Calculations on Zr3Cu3Sn3H2 in P-62m with r²SCAN yield a density of 8.01 g/cc, a decomposition energy ΔEd (compound minus competing phases) of 59 meV/atom, a cohesion energy of 4.28 eV atom⁻¹ and a density of states at the Fermi energy of 0.33 per eV per atom. With HSE, we obtain for BeGeAs2 in I-42d, no. 122 (temperature: 300) a phonon thermal conductivity in the direction of highest conductivity at 300 K from HSE06 Boltzmann transport calculations of 50.98 W/(m K), an isotropic average of κl at 300 K in the absence of isotopic disorder (HSE06 Boltzmann transport calculation) of 53.54 W/(m K), a fractional four-phonon scattering rate Γ4/Γ_tot of heat-carrying phonons at 300 K from the HSE06 Boltzmann transport equation (BTE) of 5.8 %, a phonon mean-free-path at a normalised accumulated thermal conductivity of 0.5 at 300 K (Peierls–Boltzmann equation, HSE06) of 513.6 nm, a BTE-calculated a-axis lattice thermal conductivity κL at T = 300 K at the HSE06 level of 50.98 W/(m K) and a b-axis lattice thermal conductivity at 300 K (HSE06, phonon BTE) of 50.98 W/(m K). With a thermal average over PBEsol's bands (fitted to HSE06's), we obtain for Be2Si2As3P in C2 an electron conductivity mass m*c from the HSE06 band structure of 0.422 m_e. Measurements on ZrO2 (phase not stated) find a formation enthalpy of -1097 kJ/mol (298 K). With r²SCAN, we obtain for ZrO2 in P-43m an E_f of -3.70 eV atom⁻¹.